HSE06 run on monoclinic In2Al2N3Sb (space group Pm), C incorporated on the N sublattice (site 3 of 6), 1 out of 12 finished: DOS within ~0.4 eV of EF = 0.070 states/eV per atom